atomic F adsorbed on Ru/Si-terminated CsCl-type RuSi(110) precovered with 14.4 Ru per nm², simulation cell of 0.97 nm² in the surface plane / rev-vdW-DF2 (remark: the surface itself rearranges; the program warned about an electronic state) / d(F_ads–Ru_surf), shortest 2.08 angstrom